| Formula | System | Theory | Remark | Core-level Sn 3d5/2 binding energy (from the vacuum level of the adsorbate-free surface, calibrated to one measured line) [eV] |
|---|---|---|---|---|
| pristine (-111) facet of m-ZrO2 | Sn atom (bonded to 4 N, and to 2 O of the surface) of intact adsorbed Sn(NMe2)4, adsorbed at an areal density of 0.75/nm² | PBEsol ΔSCF on r2SCAN+rVV10 geometries | its lab check passed, but had no case like this; its calibration, in a metal, may not carry over | 490.73 |